Calculated properties

[PBE] Os2Rh (space group Cmcm): D_calc = 18.93 g/cc, decomposition energy (negative if stable) = 1 meV per atom, crystal binding energy relative to isolated atoms = 7.51 eV atom⁻¹, total DOS at the Fermi energy = 0.72 per eV per atom
[r2SCAN] Rh2PbBi (space group P-6m2): D_calc = 12.42 g/cc, decomposition energy (negative if stable) = -1 meV per atom, crystal binding energy relative to isolated atoms = 4.17 eV atom⁻¹, total DOS at the Fermi energy = 0.46 per eV per atom
[r2SCAN] Rb4Au7Tl2 (space group R-3m): D_calc = 8.60 g/cc, decomposition energy (negative if stable) = 35 meV per atom, crystal binding energy relative to isolated atoms = 2.67 eV atom⁻¹, total DOS at the Fermi energy = 0.15 per eV per atom
[PBE] NaPoI (space group P4/nmm): D_calc = 4.63 g/cc, crystal binding energy relative to isolated atoms = 2.35 eV atom⁻¹, total DOS at the Fermi energy = 0.26 per eV per atom
[r2SCAN+rVV10] KYTe2 (space group R-3m): D_calc = 4.55 g/cc, decomposition energy (negative if stable) = -161 meV per atom, crystal binding energy relative to isolated atoms = 4.23 eV atom⁻¹
[r2SCAN+rVV10] Bi4O7 (space group P212121): D_calc = 9.42 g/cc, decomposition energy (negative if stable) = 13 meV per atom, crystal binding energy relative to isolated atoms = 3.99 eV atom⁻¹
[r2SCAN] PbCuScS3 (space group Cmcm): D_calc = 5.71 g/cc, decomposition energy (negative if stable) = -1 meV per atom, crystal binding energy relative to isolated atoms = 4.49 eV atom⁻¹
[r2SCAN] Lu2Pt (space group I4/mmm): D_calc = 12.67 g/cc, crystal binding energy relative to isolated atoms = 5.65 eV atom⁻¹, total DOS at the Fermi energy = 0.675 per eV per atom
[r2SCAN] calcium dihydrogen arsenate (CaH4As2O8) (space group P-1): D_calc = 3.28 g/cc, decomposition energy (negative if stable) = 23 meV per atom, crystal binding energy relative to isolated atoms = 4.22 eV atom⁻¹
[r2SCAN] scheelite-type sodium lanthanum tungstate (space group I-4): D_calc = 6.57 g/cc, decomposition energy (negative if stable) = -33 meV per atom, crystal binding energy relative to isolated atoms = 6.39 eV atom⁻¹
[r2SCAN] Al4Sb2O9 (space group R-3): D_calc = 4.34 g/cc, decomposition energy (negative if stable) = 18 meV per atom, crystal binding energy relative to isolated atoms = 5.67 eV atom⁻¹
[r2SCAN+D4] Cd2SCl2 (space group P3m1): D_calc = 4.36 g/cc
[r2SCAN] Hf6Be15B8 (space group Fm-3m): D_calc = 7.23 g/cc, decomposition energy (negative if stable) = 369 meV per atom, crystal binding energy relative to isolated atoms = 5.21 eV atom⁻¹, total DOS at the Fermi energy = 0.10 per eV per atom
[PBEsol] TlCuThTe3 (space group Cmcm): D_calc = 7.94 g/cc
[r2SCAN+rVV10] As2Te2S (space group P21/c): D_calc = 5.14 g/cc, decomposition energy (negative if stable) = 14 meV per atom, crystal binding energy relative to isolated atoms = 2.90 eV atom⁻¹
[PBEsol] BVO (BiVO4) (space group Pmn21): D_calc = 6.07 g/cc; vs experiment: BiVO4 (pucherite, Pbcn): density = 6.69 g/cm³
[r2SCAN] Nb3Ru5B2 (space group P4/mbm): D_calc = 10.08 g/cc, decomposition energy (negative if stable) = -57 meV per atom, crystal binding energy relative to isolated atoms = 6.83 eV atom⁻¹, total DOS at the Fermi energy = 0.20 per eV per atom
[r2SCAN] half-Heusler FeZrTe: D_calc = 8.21 g/cc, decomposition energy (negative if stable) = 250 meV per atom, crystal binding energy relative to isolated atoms = 4.65 eV atom⁻¹
[r2SCAN] Cs3LaOBr4 (space group Immm): D_calc = 4.56 g/cc, decomposition energy (negative if stable) = 26 meV per atom, crystal binding energy relative to isolated atoms = 3.99 eV atom⁻¹
[r2SCAN+rVV10] MgZnSi2O6 (space group R-3): D_calc = 2.81 g/cc, decomposition energy (negative if stable) = 86 meV per atom, crystal binding energy relative to isolated atoms = 5.75 eV atom⁻¹
[r2SCAN+rVV10] BaSn2I6 (space group P-31m): D_calc = 4.59 g/cc, decomposition energy (negative if stable) = 64 meV per atom, crystal binding energy relative to isolated atoms = 2.97 eV atom⁻¹
[r2SCAN+rVV10] NaGeNbO5 (space group Cc): D_calc = 4.39 g/cc, decomposition energy (negative if stable) = 14 meV per atom, crystal binding energy relative to isolated atoms = 5.71 eV atom⁻¹
[r2SCAN+rVV10] half-Heusler LuPtSb (space group F-43m): D_calc = 12.08 g/cc, decomposition energy (negative if stable) = -206 meV per atom, crystal binding energy relative to isolated atoms = 5.80 eV atom⁻¹
[r2SCAN] K2Na2PtH6 (space group R-3m): D_calc = 2.38 g/cc, decomposition energy (negative if stable) = 77 meV per atom, crystal binding energy relative to isolated atoms = 2.48 eV atom⁻¹, total DOS at the Fermi energy = 0.09 per eV per atom